Relaxed structures from a DFT study of Al on Zn's site at the threading screw (c-type) dislocation in ZnO (P63mc)

They can include metastable forms and reference structures, such as a clean host or a free molecule. Learned potentials proposed many of the starting structures, and made any amorphous part.

The defect in the dipole's cell (AlO336Zn335, charge +1), relaxed in r2SCAN:
672
Lattice="17.7143 -19.567 2.6031 20.9673 19.567 -2.603 0 0 10.4225" pbc="T T T"
O 27.651 12.123 -1.499
O 18.062 12.09 -1.408
O 16.497 14.855 -1.419
O 21.241 12.122 -1.278
O 24.45 12.13 -1.307
O 19.63 14.957 -1.188
Zn 14.754 10.238 -1.06
O 22.841 14.954 -1.128
Zn 16.398 7.475 -0.852
Zn 27.705 10.246 -0.914
Zn 16.398 12.965 -0.87
O 21.196 17.773 -0.888
Zn 26.096 7.44 -0.759
Zn 18.014 10.221 -0.796
Zn 19.621 7.428 -0.662
Zn 21.236 10.243 -0.68
Zn 24.47 10.25 -0.717
Zn 26.092 13.049 -0.718
Zn 19.618 13.053 -0.666
Zn 18.002 4.647 -0.57
Zn 22.862 7.442 -0.626
Zn 22.85 13.05 -0.612
Zn 17.994 15.859 -0.589
Zn 21.25 4.648 -0.455
Zn 24.51 4.644 -0.487
Zn 21.229 15.849 -0.441
O 31.925 1.806 -0.174
Zn 19.65 1.876 -0.213
Zn 22.91 1.871 -0.18
O 5.11 4.654 -0.127
Zn 21.226 -0.896 0.134
Zn 1.83 0.914 0.052
Zn 5.09 0.902 0.069
Zn 33.784 0.921 0.081
Zn 37.216 0.91 0.063
O 8.296 4.774 0.079
Zn 14.618 -0.885 0.19
Zn 24.481 -0.874 0.222
Zn 8.298 0.856 0.176
O 9.763 2.125 0.162
O 33.938 4.6 0.154
O 29.239 -2.039 0.315
Zn 27.727 -0.778 0.403
O 9.989 7.459 0.426
Zn 16.35 -3.66 0.525
Zn 6.714 3.669 0.486
O 11.646 4.642 0.603
O 11.593 10.263 0.589
Zn 26.028 -3.64 0.662
Zn 11.538 1.54 0.746
O 30.728 4.636 0.685
O 30.921 -4.615 0.757
Zn 32.385 3.553 0.833
O 13.213 7.461 0.793
Zn 13.136 -3.585 0.856
Zn 9.822 3.919 0.917
Zn 8.274 6.575 0.857
O 29.235 7.451 0.926
O 14.808 10.265 0.922
Zn 27.596 -6.576 1.012
O 8.277 -4.609 1.077
Zn 29.126 -3.87 1.141
O 32.695 -1.973 1.094
O 13.45 1.989 1.082
O 14.839 4.69 1.142
O 16.429 7.46 1.127
O 27.631 10.249 1.063
O 16.417 13.065 1.104
Zn 11.565 -6.491 1.233
O 9.951 -1.708 1.184
Zn 30.847 -1.7 1.16
O 27.613 4.628 1.222
Zn 11.535 6.518 1.222
O 26.021 7.448 1.216
O 18.028 10.256 1.181
Zn 30.855 -6.525 1.349
Zn 30.909 6.485 1.347
O 19.622 7.423 1.317
O 21.225 10.264 1.299
O 24.427 10.276 1.261
O 19.621 13.097 1.313
O 26.038 13.096 1.264
Zn 9.952 -9.317 1.373
O 5.096 -4.611 1.385
O 18.004 4.602 1.41
O 22.831 7.438 1.354
Zn 13.137 9.328 1.397
O 22.825 13.091 1.366
O 18.012 15.927 1.39
Zn 9.972 -3.685 1.495
O 29.239 1.75 1.516
O 21.227 4.607 1.526
O 24.45 4.612 1.496
Zn 29.304 9.322 1.538
O 21.221 15.9 1.537
Zn 8.349 -6.505 1.603
O 6.699 -1.803 1.56
O 35.665 -1.764 1.618
Zn 14.742 12.122 1.554
Zn 32.54 -3.879 1.663
O 3.477 -1.8 1.708
O 16.367 1.765 1.671
O 26.069 1.802 1.723
Zn 13.148 3.821 1.655
Zn 29.292 3.763 1.731
Zn 27.685 6.536 1.734
Zn 14.754 6.579 1.659
Zn 16.369 9.337 1.706
Zn 27.666 12.09 1.741
O 19.611 1.799 1.77
O 22.855 1.801 1.804
Zn 26.063 9.323 1.808
Zn 17.997 12.112 1.824
Zn 16.381 14.903 1.788
Zn 17.976 6.511 1.909
Zn 19.608 9.307 1.891
Zn 22.839 9.324 1.932
Zn 24.452 12.13 1.924
Zn 6.755 -3.734 1.986
O 1.841 0.99 2.035
O 37.235 1.003 2.044
Zn 16.339 3.718 2.001
Zn 21.222 6.516 2.025
Zn 24.458 6.526 1.982
Zn 21.217 12.122 1.953
Zn 19.591 14.925 2.044
Zn 3.504 -3.725 2.146
O 17.948 -0.995 2.101
O 21.234 -0.982 2.117
O 5.115 0.992 2.057
O 33.844 1.1 2.096
Zn 26.093 3.748 2.128
Zn 22.833 14.917 2.103
O 14.581 -1.049 2.225
O 24.522 -0.98 2.209
Zn 34.024 -0.886 2.222
Zn 11.061 -0.646 2.249
O 8.344 1.019 2.177
Zn 19.59 3.728 2.197
Zn 22.841 3.731 2.232
Zn 8.255 -0.92 2.257
Zn 14.64 0.958 2.289
Zn 21.202 17.699 2.345
O 19.557 -14.918 2.406
O 19.586 -3.752 2.388
O 22.845 -3.743 2.44
O 27.821 -1.005 2.435
Zn 1.861 -0.941 2.445
Zn 5.108 -0.949 2.412
Zn 37.291 -0.935 2.421
Zn 30.366 0.588 2.44
O 16.269 -14.93 2.48
O 16.33 -3.754 2.504
Zn 17.971 0.945 2.469
Zn 27.573 0.938 2.515
Zn 21.22 0.95 2.525
O 6.74 3.761 2.477
O 17.94 -12.141 2.605
O 21.196 -12.121 2.589
O 19.578 -9.329 2.635
O 17.963 -6.533 2.612
O 21.207 -6.524 2.577
O 26.093 -3.725 2.648
Zn 24.454 0.966 2.556
O 24.419 -12.077 2.723
O 16.337 -9.352 2.741
O 22.817 -9.303 2.685
O 24.459 -6.517 2.706
O 11.54 1.119 2.687
O 14.681 -12.143 2.785
O 14.724 -6.575 2.808
O 13.085 -3.797 2.843
Zn 19.585 -1.829 2.823
Zn 3.476 1.831 2.77
Zn 35.62 1.831 2.807
O 32.407 3.87 2.811
O 8.342 6.568 2.833
O 26.072 -9.321 2.889
Zn 16.307 -1.808 2.859
Zn 22.849 -1.822 2.875
Zn 6.704 1.828 2.893
O 9.945 3.851 2.87
Zn 17.935 -15.881 2.963
Zn 21.185 -15.884 2.964
O 13.093 -9.326 3.001
O 27.688 -6.525 2.99
O 30.931 -1.115 3.034
O 9.983 9.319 3.036
Zn 14.68 -15.906 3.11
O 11.448 -12.128 3.106
Zn 17.976 -4.627 3.128
Zn 21.201 -4.624 3.094
O 29.293 -3.723 3.127
Zn 26.106 -1.801 3.055
Zn 5.085 4.631 3.092
Zn 16.344 -13.099 3.25
Zn 19.579 -13.088 3.158
Zn 22.799 -13.084 3.219
Zn 19.591 -7.449 3.233
O 11.491 -6.505 3.213
Zn 24.425 -4.618 3.221
Zn 9.813 1.919 3.204
O 11.597 6.494 3.205
Zn 17.982 -10.285 3.285
Zn 21.195 -10.266 3.262
Zn 16.387 -7.472 3.341
Zn 22.804 -7.429 3.283
O 30.92 -6.491 3.335
Zn 14.778 -4.676 3.314
Zn 32.588 2.017 3.347
Zn 34.112 4.692 3.345
O 30.842 6.518 3.327
Zn 24.396 -10.234 3.398
O 9.881 -9.31 3.35
Zn 13.203 -1.933 3.405
Zn 8.246 4.678 3.383
O 13.199 9.292 3.377
Zn 13.112 -13.116 3.49
Zn 14.754 -10.282 3.461
Zn 26.01 -7.453 3.488
Zn 27.585 -4.654 3.547
O 9.768 -3.832 3.465
O 29.245 9.324 3.518
O 14.814 12.102 3.533
Zn 13.163 -7.456 3.633
O 8.25 -6.543 3.583
O 32.538 -3.673 3.631
Zn 29.22 -1.854 3.643
O 13.142 3.583 3.624
O 14.788 6.455 3.634
Zn 9.919 7.441 3.644
Zn 27.638 -10.247 3.661
O 29.091 3.915 3.67
O 27.593 6.585 3.713
O 16.411 9.279 3.684
O 27.63 12.118 3.719
Zn 11.547 -10.273 3.779
Zn 29.247 -7.441 3.798
Zn 11.546 -4.618 3.806
O 26.018 9.341 3.786
Zn 11.532 10.248 3.825
O 18.045 12.089 3.799
O 16.473 14.891 3.759
Zn 11.473 4.634 3.855
Zn 30.917 4.637 3.915
O 18.007 6.457 3.889
O 19.633 9.276 3.869
O 22.833 9.302 3.912
O 21.234 12.123 3.933
O 24.438 12.153 3.903
Zn 9.951 -7.451 4
Zn 30.849 -4.65 3.982
O 6.678 -3.642 3.975
O 11.353 -1.379 3.96
O 30.702 1.6 3.955
O 16.38 3.643 3.979
O 21.228 6.47 4.003
O 24.429 6.478 3.964
Zn 13.12 7.432 4.041
O 19.624 14.946 4.025
O 3.465 -3.667 4.125
O 26.038 3.651 4.12
Zn 29.307 7.462 4.137
O 22.839 14.963 4.084
O 8.181 -0.789 4.238
O 34.081 -0.776 4.226
O 19.606 3.67 4.175
O 22.829 3.665 4.212
Zn 14.751 10.228 4.158
Zn 9.56 -2.137 4.337
Zn 32.419 -1.831 4.303
O 14.623 0.843 4.288
Zn 12.775 1.724 4.341
Zn 14.691 4.602 4.333
Zn 27.687 10.244 4.306
Zn 16.387 13 4.323
O 21.201 17.769 4.328
Zn 8.273 -4.755 4.356
O 1.849 -0.882 4.425
O 5.057 -0.871 4.392
O 37.306 -0.875 4.401
O 17.956 0.89 4.446
Zn 16.352 7.421 4.356
Zn 17.99 10.215 4.409
O 27.58 0.82 4.486
O 21.217 0.893 4.505
O 24.446 0.883 4.536
Zn 27.58 4.829 4.524
Zn 19.592 7.426 4.546
Zn 26.03 7.51 4.466
Zn 21.216 10.245 4.532
Zn 24.441 10.28 4.498
Zn 19.604 13.042 4.546
Zn 26.082 13.066 4.496
Zn 5.102 -4.646 4.611
Zn 28.896 2.237 4.561
Zn 17.947 4.631 4.643
Zn 22.828 7.453 4.587
Zn 22.836 13.06 4.602
Zn 17.981 15.83 4.636
Zn 24.44 4.662 4.721
O 16.366 -1.87 4.848
O 19.622 -1.869 4.805
Zn 35.65 -1.851 4.814
O 3.524 1.881 4.752
Zn 16.253 1.852 4.801
O 35.751 1.908 4.783
Zn 21.207 4.65 4.756
Zn 21.221 15.845 4.772
O 17.935 -15.804 4.943
O 21.197 -15.811 4.945
Zn 3.466 -1.872 4.947
Zn 6.673 -1.864 4.879
O 22.899 -1.869 4.857
O 6.818 1.867 4.878
O 26.236 -1.849 5.046
Zn 19.57 1.872 4.992
O 14.673 -15.79 5.086
O 19.586 -13.035 5.136
O 17.976 -4.644 5.108
O 21.234 -4.643 5.074
O 10.15 1.885 5.135
Zn 22.82 1.878 5.051
Zn 26.022 1.904 5.067
O 5.149 4.644 5.075
O 16.334 -13.031 5.228
O 22.827 -13.027 5.2
O 21.215 -10.234 5.242
O 19.6 -7.44 5.212
O 24.504 -4.632 5.204
O 17.981 -10.255 5.262
O 16.383 -7.48 5.318
O 22.847 -7.426 5.263
O 14.795 -4.764 5.294
Zn 17.994 -0.888 5.321
Zn 21.242 -0.899 5.343
Zn 1.895 0.909 5.265
Zn 5.149 0.899 5.287
Zn 37.356 0.904 5.278
O 32.828 2.225 5.27
O 34.146 4.816 5.323
Zn 17.927 -17.729 5.364
O 14.728 -10.224 5.439
O 24.448 -10.221 5.374
O 13.329 -2.115 5.382
Zn 24.51 -0.894 5.417
Zn 14.789 -0.842 5.403
Zn 8.494 0.892 5.379
Zn 34.205 0.886 5.397
O 8.409 4.651 5.354
O 13.101 -12.979 5.463
O 26.086 -7.441 5.464
O 27.743 -4.628 5.518
Zn 19.572 -14.942 5.635
O 13.1 -7.447 5.616
Zn 19.603 -3.674 5.62
O 10.005 7.443 5.624
Zn 16.34 -14.941 5.717
Zn 16.37 -3.659 5.715
Zn 22.835 -3.676 5.669
O 29.684 -1.727 5.724
Zn 27.783 -0.795 5.683
Zn 6.74 3.664 5.716
Zn 17.981 -12.138 5.837
Zn 21.193 -12.121 5.819
O 11.491 -10.243 5.759
O 29.322 -7.45 5.778
Zn 17.993 -6.479 5.836
Zn 21.207 -6.478 5.809
O 11.446 -4.631 5.804
Zn 31.058 1.528 5.818
O 11.64 4.64 5.829
O 11.594 10.246 5.804
Zn 19.594 -9.302 5.866
Zn 22.802 -9.288 5.921
Zn 24.432 -6.476 5.937
Zn 26.062 -3.65 5.891
O 30.834 4.67 5.91
Zn 14.774 -12.107 6.005
Zn 24.389 -12.101 5.967
Zn 16.397 -9.331 5.973
O 9.877 -7.448 5.983
O 30.962 -4.659 5.957
Zn 11.555 -1.535 5.958
O 13.204 7.439 6.018
Zn 26.029 -9.311 6.115
Zn 14.812 -6.571 6.057
Zn 13.267 -3.912 6.131
Zn 9.96 3.584 6.064
Zn 8.33 6.489 6.051
O 29.235 7.481 6.123
O 14.809 10.246 6.135
Zn 13.164 -9.317 6.229
Zn 27.648 -6.502 6.207
Zn 32.651 3.934 6.182
Zn 11.56 -12.116 6.346
O 8.255 -4.681 6.332
Zn 29.279 -3.709 6.316
O 9.646 -1.98 6.282
O 32.529 -1.873 6.309
O 14.818 4.607 6.306
O 16.416 7.43 6.333
O 27.645 10.293 6.285
O 16.458 12.992 6.298
Zn 11.554 -6.511 6.415
O 13.142 1.711 6.414
O 26.028 7.475 6.444
O 18.037 10.22 6.385
O 29.161 1.985 6.485
O 27.638 4.696 6.491
Zn 11.524 6.489 6.459
Zn 30.918 6.55 6.526
O 19.63 7.414 6.526
O 21.233 10.263 6.511
O 24.433 10.289 6.477
O 19.633 13.091 6.527
O 26.051 13.116 6.476
Zn 9.955 -9.317 6.581
Zn 30.858 -6.531 6.604
O 5.093 -4.595 6.591
O 18.008 4.607 6.627
O 22.84 7.438 6.566
Zn 13.139 9.31 6.607
O 22.836 13.1 6.58
O 18.028 15.926 6.619
Zn 13.122 3.687 6.722
O 21.244 4.605 6.737
O 24.47 4.607 6.7
Zn 29.311 9.35 6.749
O 21.234 15.91 6.75
Zn 32.51 -3.816 6.849
O 35.675 -1.806 6.806
O 16.397 1.809 6.799
Zn 14.744 6.503 6.832
Zn 14.754 12.112 6.751
Zn 8.337 -6.569 6.851
Zn 9.942 -3.814 6.853
O 3.484 -1.792 6.93
O 6.727 -1.756 6.853
Al 31.01 -1.173 6.92
Zn 16.368 9.309 6.907
O 19.624 1.807 6.975
O 22.883 1.802 7.031
O 26.157 1.779 7.031
Zn 29.347 3.844 6.972
Zn 27.698 6.601 6.992
Zn 26.075 9.359 7.029
Zn 18.029 12.067 7.037
Zn 16.461 14.802 7.024
Zn 17.978 6.516 7.119
Zn 19.622 9.295 7.103
Zn 22.849 9.324 7.144
Zn 24.469 12.147 7.137
Zn 6.753 -3.708 7.187
O 1.881 0.99 7.249
Zn 16.342 3.74 7.223
Zn 21.231 6.513 7.237
Zn 24.468 6.523 7.195
Zn 21.233 12.121 7.166
O 17.989 -17.674 7.344
O 17.973 -0.98 7.31
O 21.236 -0.973 7.326
O 31.304 0.487 7.32
O 5.157 1.005 7.271
O 37.309 0.992 7.265
Zn 26.119 3.743 7.342
Zn 19.613 14.923 7.254
Zn 22.849 14.93 7.314
Zn 3.502 -3.719 7.365
O 14.742 -1.01 7.406
O 24.492 -0.978 7.397
Zn 34.057 -0.936 7.449
O 34.131 0.998 7.372
O 8.525 1.06 7.415
Zn 19.601 3.734 7.403
Zn 8.447 -0.946 7.479
Zn 12.038 0.639 7.473
Zn 14.84 0.926 7.49
Zn 22.86 3.734 7.453
Zn 21.196 17.715 7.55
O 19.598 -14.911 7.616
O 19.595 -3.742 7.6
O 22.835 -3.742 7.648
O 27.761 -0.976 7.644
Zn 5.117 -0.935 7.641
Zn 37.283 -0.946 7.626
O 16.343 -14.9 7.696
O 16.345 -3.748 7.705
Zn 1.862 -0.94 7.662
Zn 17.985 0.961 7.666
Zn 21.236 0.958 7.735
Zn 27.918 1.06 7.722
O 6.76 3.761 7.696
O 17.973 -12.125 7.816
O 21.221 -12.126 7.8
O 19.594 -9.327 7.845
O 17.977 -6.527 7.818
O 21.212 -6.528 7.788
Zn 24.51 0.964 7.77
O 24.46 -12.131 7.942
O 22.832 -9.323 7.899
O 24.45 -6.528 7.917
O 26.059 -3.729 7.868
O 11.546 -1.121 7.908
O 14.754 -12.058 7.984
O 16.367 -9.32 7.951
O 14.747 -6.557 8.035
Zn 19.6 -1.82 8.04
Zn 3.514 1.837 7.98
Zn 6.792 1.813 8.044
O 8.357 6.574 8.027
O 26.067 -9.357 8.092
O 13.142 -3.843 8.083
Zn 16.379 -1.819 8.131
Zn 22.841 -1.821 8.087
Zn 35.727 1.829 8.101
O 32.443 3.689 8.123
O 10.01 3.801 8.053
Zn 17.98 -15.878 8.18
Zn 21.217 -15.884 8.174
O 13.106 -9.298 8.21
O 27.656 -6.602 8.179
Zn 14.747 -15.889 8.3
O 11.485 -12.08 8.331
Zn 17.99 -4.625 8.33
Zn 21.2 -4.629 8.306
O 29.2 -3.91 8.264
Zn 26.059 -1.79 8.251
Zn 32.472 1.711 8.286
Zn 5.106 4.623 8.315
Zn 19.599 -13.085 8.371
Zn 22.816 -13.099 8.436
Zn 19.597 -7.45 8.445
O 11.489 -6.482 8.399
Zn 24.4 -4.63 8.436
Zn 13.275 -1.914 8.433
O 11.597 6.506 8.441
Zn 16.373 -13.076 8.457
Zn 17.996 -10.276 8.5
Zn 21.203 -10.273 8.475
Zn 22.802 -7.447 8.495
O 30.916 -1.78 8.538
Zn 8.31 4.67 8.521
O 30.845 6.469 8.512
Zn 24.405 -10.281 8.604
O 9.883 -9.274 8.563
Zn 16.411 -7.456 8.57
O 30.913 -6.511 8.58
Zn 14.838 -4.673 8.599
Zn 9.897 1.936 8.611
Zn 34.136 4.605 8.604
O 13.201 9.309 8.588
Zn 13.2 -12.967 8.738
Zn 14.783 -10.22 8.685
Zn 25.985 -7.496 8.693
Zn 27.517 -4.741 8.736
O 13.33 3.836 8.693
O 29.254 9.292 8.728
O 14.817 12.114 8.737
Zn 13.166 -7.428 8.835
O 8.298 -6.446 8.827
O 32.638 -3.885 8.816
O 9.944 -3.577 8.823
Zn 29.035 -2.013 8.756
O 14.842 6.545 8.813
Zn 27.638 -10.269 8.87
Zn 9.918 7.439 8.865
O 16.429 9.317 8.888
Zn 11.555 -10.222 8.994
Zn 29.235 -7.452 9.01
O 29.302 3.546 8.953
Zn 11.547 4.615 9.027
O 27.669 6.457 8.963
O 26.05 9.295 9.004
Zn 11.529 10.242 9.031
Zn 11.613 -4.627 9.059
Zn 30.971 4.616 9.119
O 18.029 6.471 9.101
O 19.649 9.277 9.082
O 22.848 9.294 9.123
Zn 9.967 -7.42 9.234
Zn 30.829 -4.614 9.157
O 6.71 -3.632 9.165
O 11.749 1.385 9.179
O 16.425 3.648 9.213
O 21.251 6.469 9.215
O 24.457 6.461 9.172
Zn 13.139 7.445 9.232
O 3.487 -3.66 9.342
O 26.095 3.644 9.316
O 34.05 -0.815 9.448
O 19.647 3.671 9.383
O 22.874 3.668 9.429
Zn 29.336 7.437 9.374
Zn 8.393 -4.596 9.527
Zn 32.561 -2.057 9.516
Zn 10.291 -1.717 9.536
O 8.458 -0.828 9.48
O 14.929 0.795 9.471
Zn 6.738 -7.415 9.551
O 1.861 -0.882 9.642
O 5.129 -0.878 9.618
O 37.286 -0.868 9.609
O 18.058 0.88 9.647
Zn 13.543 2.138 9.562
Zn 14.824 4.757 9.589
O 21.285 0.893 9.715
O 24.56 0.891 9.749
O 27.954 0.896 9.71
Zn 27.773 4.619 9.671
Zn 5.142 -4.621 9.824
O 19.6 -1.867 10.023
Zn 6.827 -1.84 9.985
O 3.465 1.88 9.962
O 6.725 1.884 10.033
Zn 29.716 1.901 10.007
Zn 3.505 -1.856 10.148
O 16.296 -1.859 10.116
O 22.885 -1.862 10.072
Zn 35.638 -1.84 10.051
Zn 16.432 1.87 10.12
Zn 26.24 1.862 10.147
O 35.501 1.856 10.085
O 17.957 -15.805 10.163
O 21.214 -15.805 10.155
O 26.174 -1.833 10.245
O 14.704 -15.811 10.296
O 17.946 -4.641 10.314
O 21.215 -4.641 10.287
O 16.331 -13.027 10.44
O 19.583 -13.027 10.351
O 22.825 -13.035 10.414
O 19.58 -7.435 10.425
O 24.472 -4.636 10.418
O 12.97 -1.879 10.364
O 17.961 -10.24 10.479
O 21.203 -10.233 10.454
O 16.337 -7.446 10.547
O 22.829 -7.429 10.473
Zn 17.959 -0.89 10.539
Zn 17.976 -17.73 10.589
O 24.432 -10.237 10.581
O 14.688 -4.651 10.57
O 13.096 -13.054 10.715
O 14.713 -10.24 10.664
O 26.043 -7.482 10.672
O 27.63 -4.735 10.722
Zn 19.591 -14.934 10.847
O 13.082 -7.447 10.815
Zn 19.582 -3.675 10.831
Zn 16.358 -14.935 10.917
O 27.69 -10.251 10.853
Zn 22.814 -3.672 10.883
Zn 17.976 -12.126 11.048
Zn 21.195 -12.12 11.032
O 11.487 -10.259 10.973
O 29.304 -7.453 10.996
Zn 21.192 -6.478 11.021
O 11.457 -4.638 11.032
Zn 19.585 -9.299 11.079
Zn 22.796 -9.292 11.129
Zn 17.974 -6.475 11.057
Zn 24.414 -6.479 11.147
Zn 14.766 -12.124 11.232
Zn 24.398 -12.118 11.167
Zn 16.373 -9.309 11.188
O 9.887 -7.444 11.209
Zn 26.01 -9.342 11.331
Zn 14.754 -6.494 11.256
Zn 13.155 -9.308 11.445
Zn 11.554 -12.133 11.551
O 17.889 -17.69 12.572
